Simulation summary

Q: What does PBEsol give for hexagonal Zr<sub>3</sub>Ti<sub>3</sub>Sn<sub>2</sub>P in No. 189 (lattice fixed to that of Zr<sub>3</sub>Ti<sub>3</sub>Ge<sub>2</sub>P)?
A: The calculated E<sub>g</sub> is 0.0 eV.

Task: estimate the PET-OMAD-S (machine-learned potential) result for tetragonal BeMgCd<sub>2</sub>Te<sub>4</sub> in No. 111.
Answer: volume per atom 31 Å3/atom